DFT results

formula; symmetry; theory; remark; formation enthalpy [eV per atom]
RuPdSi₄; R3̄m, no. 166; PBEsol; -; -0.34
YSc₄InN₆; P3m1, no. 156; r2SCAN; -; -1.74
Hf₃VMoC₅; Cm, no. 8; r2SCAN; -; -0.72
Co₇Ga; I4/mmm, no. 139; PBEsol; -; -0.04
MgCd₄Se₅; I4̄, no. 82; PET-OMAD-S (machine-learned potential); -; -0.69
Cs₄Cu₂PBi; Amm2, no. 38; PBEsol; -; -0.27
Mg₂Zn₃Se₃Te₂; Cm, no. 8; PBEsol; -; -0.73
Nb₆CoRh; Pm3̄, no. 200; HSE06; doubtful: it includes the strain energy of another functional's geometry; -0.15
Rb₂SrCdAs₂; P4̄m2, no. 115; PBEsol; -; -0.61
In₃GaTeS₃; Pm, no. 6; PBEsol; -; -0.43
Re₃ZrS₄Te₄; R3m, no. 160; HSE06; doubtful: it includes the strain energy of another functional's geometry; -0.60
YTaGa; P4/nmm, no. 129; PET-MAD-S 1.6 (machine-learned potential); -; -0.46
Nb₂Ta₂S₇Te; Pm, no. 6; LDA; doubtful: it includes the strain energy of another functional's geometry; -1.13
MnOBr; Pmmn, no. 59; rVV10; -; -1.40
Nb3Ru6Ti2Al; Immm; rev-vdW-DF2; doubtful: it includes the strain energy of another functional's geometry; -0.51
C₄Cl₄S₃; P1̄, no. 2; r2SCAN+rVV10; -; -0.02